AlInSc$_4$N$_6$ in Pmm2, Sn-for-In substitution ($\mathrm{Sn_{In}}$), 1 in 4 / HSE06 hybrid DFT / substitutional energy 0.5 eV